First-principles data

Within rev-vdW-DF2, NH₃ on Ir(111) precovered with 0.25 ML O in fcc sites, (2×2) cell (molecularly adsorbed at 0.98 per nm²) is found to have a d_min(N_ads-Ir_surf) of 2.14 Å.